With PBE0-D3(BJ)//ωB97X-D3(BJ), we obtain for the dissociation of an isolated AlH$_2$ molecule into AlH and H⁻ upon capture of a free electron (remark: not checked against measurements) a thermochemical threshold energy at 0 K of 1.52 eV. Calculations on the gas-phase dissociative electron attachment e⁻ + Ru(CO)(PF3) → Ru(CO) + PF3⁻ with B2GP-PLYP-D3(BJ)//ωB97X-D3(BJ) (remark: not checked against measurements; a ground state's spin is unsure) yield a thermochemical threshold energy at 0 K of 2.34 eV.